Dy2GeO5 (C2/c) | DFT (r2SCAN) (remark: 4f levels left out) | calculated band gap: 4.70 eV